With HSE, we obtain for TiTa$_2$SiC$_4$ (#156) an atomic volume of 12.8 Å^3/atom.

With LDA, we obtain for HfTi$_2$SiC$_4$ (#156) (ε$_{biax}$ = +1.6% in the (0001) plane) an atomic volume of 12.6 Å^3/atom.

With r²SCAN, we obtain for MgHgS$_2$ (#156) an atomic volume of 24.3 Å^3/atom.

With LDA, we obtain for Sn$_2$S$_3$Se (#46) an atomic volume of 23.1 Å^3/atom.

Calculations on Y$_2$GeBrCl (#12) with r²SCAN+D3(BJ) yield an atomic volume of 27.7 Å^3/atom.

With MACE-MPA-0 (machine-learned potential), we obtain for Si$_5$CGe$_4$ (#119) (at 6 GPa) an atomic volume of 18.0 Å^3/atom.

Calculations on Nb3WAl2 (P4/mmm) with HSE yield an atomic volume of 16.6 Å^3/atom.

With r²SCAN+D3(BJ), we obtain for Nb3SeTe8 (C2/m) an atomic volume of 27.8 Å^3/atom.